{"formula": "orthorhombic Ir₆TiZn₅", "sg": "Immm", "case": "193Ir Mössbauer parameters", "xc": "r2SCAN", "mean IS (vs. metallic Ir) [mm/s]": -0.74}
{"formula": "orthorhombic Ir₆Ti₅Zr", "sg": "Immm", "case": "193Ir Mössbauer parameters", "xc": "r2SCAN", "mean IS (vs. metallic Ir) [mm/s]": 1.23}
{"formula": "orthorhombic GaIr₅Sc₆", "sg": "Immm", "case": "193Ir Mössbauer parameters", "xc": "r2SCAN", "mean IS (vs. metallic Ir) [mm/s]": 1.29}
{"formula": "tetragonal AlIr₄Si₃Sr₂", "sg": "P-4m2", "case": "193Ir Mössbauer parameters", "xc": "r2SCAN", "mean IS (vs. metallic Ir) [mm/s]": 0.76}
{"formula": "tetragonal Al₂CuFeIr₂Zr₂", "sg": "P-4m2", "case": "193Ir Mössbauer parameters", "xc": "r2SCAN", "mean IS (vs. metallic Ir) [mm/s]": 1.19}
{"formula": "tetragonal FeIr₂Pt", "sg": "I-4m2", "case": "193Ir Mössbauer parameters", "xc": "r2SCAN", "mean IS (vs. metallic Ir) [mm/s]": 0.02}
{"formula": "Co3RuIr12", "sg": "P4/mmm", "case": "193Ir Mössbauer spectrum", "xc": "r2SCAN", "mean IS (vs. metallic Ir) [mm/s]": 0.42}
{"formula": "Hf4RhIr3", "sg": "I4/mmm", "case": "193Ir Mössbauer spectrum", "xc": "r2SCAN", "mean IS (vs. metallic Ir) [mm/s]": 1.72}
{"formula": "tetragonal AuGa₄Ir₃Y₂", "sg": "P-4m2", "case": "193Ir Mössbauer parameters", "xc": "r2SCAN", "mean IS (vs. metallic Ir) [mm/s]": 0.55}
{"formula": "LaIr12B6", "sg": "R-3m", "case": "193Ir Mössbauer spectrum", "xc": "r2SCAN", "mean IS (vs. metallic Ir) [mm/s]": -0.33}
{"formula": "Mg6Ir7Al16", "sg": "Fm-3m", "case": "193Ir Mössbauer spectrum", "xc": "r2SCAN", "mean IS (vs. metallic Ir) [mm/s]": 0.91}
{"formula": "monoclinic AuIr₃La₆", "sg": "P2₁/m", "case": "193Ir Mössbauer parameters", "xc": "r2SCAN", "mean IS (vs. metallic Ir) [mm/s]": 3.51}
{"formula": "orthorhombic CaIr₅Zn₇", "sg": "Imm2", "case": "193Ir Mössbauer parameters", "xc": "r2SCAN", "mean IS (vs. metallic Ir) [mm/s]": 0.03}
{"formula": "Fe2CoIr5", "sg": "I4/mmm", "case": "193Ir Mössbauer spectrum", "xc": "r2SCAN", "mean IS (vs. metallic Ir) [mm/s]": 0.54}
{"formula": "orthorhombic Ir₅LaSi₂", "sg": "Immm", "case": "193Ir Mössbauer parameters", "xc": "r2SCAN", "mean IS (vs. metallic Ir) [mm/s]": -0.02}
{"formula": "tetragonal Ca₂Ga₄Ir₃Mn", "sg": "P-4m2", "case": "193Ir Mössbauer parameters", "xc": "r2SCAN", "mean IS (vs. metallic Ir) [mm/s]": 0.91}
{"formula": "tetragonal CuIr₃Sb₄Sr₂", "sg": "P-4m2", "case": "193Ir Mössbauer parameters", "xc": "r2SCAN", "mean IS (vs. metallic Ir) [mm/s]": -0.26}
{"formula": "tetragonal Ir₅Rh₄V₄", "sg": "I4/m", "case": "193Ir Mössbauer parameters", "xc": "r2SCAN", "mean IS (vs. metallic Ir) [mm/s]": 1.03}
{"formula": "orthorhombic AuIr₅Sc₆", "sg": "Cmmm", "case": "193Ir Mössbauer parameters", "xc": "r2SCAN", "mean IS (vs. metallic Ir) [mm/s]": 1.29}